DFT results

| compound | case | functional | remark | clean-wall barrier for an equal wall area [eV] |
|---|---|---|---|---|
| Mn_Al at the 180° domain wall parallel to (11-20) in hexagonal wurtzite AlN | armchair inversion domain wall, charge state q = -1, areal defect density 1/(107 Å²), flat-wall motion | PBEsol on r2SCAN+rVV10 geometries | not checked against measurements | 1.873 |
| a proton bound to O at the head-to-tail 90° domain wall on (101) in tetragonal PbTiO3 | charge +1, defect at (0, 0.5, 0.5) of the non-polar parent's cell, one defect per 89 Å² of wall | r2SCAN+rVV10 | not checked against measurements; a lower bound | 0.043 |